Formula; Symmetry; Case; Functional; Result
TaP; I41md, No. 109; +1.6% uniaxial strain along [110]; GGA-PBEsol; "strain energy 5.154 meV/atom; uniaxial stress (+ tensile, − compressive) 6.457 GPa"
Ge3Si; P21/m, No. 11; +2% biaxial strain in the (001) plane; r²SCAN; "strain energy 9.751 meV/atom; mean in-plane normal stress in the tension-positive convention 3.568 GPa"
NiAl4; I4/m, No. 87; +2.4% biaxial strain in the (001) plane, other dimensions held; EAM (force field); "strain energy 9.241 meV/atom; mean in-plane normal stress in the tension-positive convention 4.037 GPa"
La4RhAg3; Pmm2, No. 25; -2.25% biaxial strain in the (100) plane, other dimensions held; PET-OMat-S (machine-learned potential); "strain energy 10.71 meV/atom; mean in-plane normal stress in the tension-positive convention -2.899 GPa"
MgCd3Zn2S6; P3m1; -1% biaxial strain in the (11-20) plane; PET-MAD-S 1.6 (machine-learned potential); "strain energy 1.255 meV/atom; mean in-plane normal stress in the tension-positive convention -0.887 GPa"
Ag2O3; Fdd2, No. 43; +1% biaxial strain in the (100) plane; r²SCAN; "strain energy 1.110 meV/atom; mean in-plane normal stress in the tension-positive convention 1.696 GPa"
Zr2TaNbGe2; Immm, No. 71; -1.2% biaxial strain in the (001) plane; GGA-PBEsol; "strain energy 5.959 meV/atom; mean in-plane normal stress in the tension-positive convention -4.361 GPa"
Ge3Si2C; Cm, No. 8; -2% biaxial strain in the (001) plane; PET-OMat-S (machine-learned potential); "strain energy 8.845 meV/atom; mean in-plane normal stress in the tension-positive convention -3.918 GPa"
InGa5P2Sb4; P3m1, No. 156; +0.75% biaxial strain in the (0001) plane; SOGGA; "strain energy 1.026 meV/atom; mean in-plane normal stress in the tension-positive convention 0.925 GPa"
FePtPdNi; Pmm2, No. 25; -3.6% biaxial strain in the (100) plane; EAM (force field); "strain energy 20.49 meV/atom; mean in-plane normal stress in the tension-positive convention -7.665 GPa"
BaIn2O4; R-3m, No. 166; +1.8% shear strain between [1-100] and [11-20]; r²SCAN+D3(BJ); "strain energy 0.294 meV/atom; shear stress τ 0.304 GPa"
Zr3S2Se2Te2; P-3m1, No. 164; +2% biaxial strain in the (0001) plane; BEEF-vdW; "strain energy 6.380 meV/atom; mean in-plane normal stress in the tension-positive convention 1.822 GPa"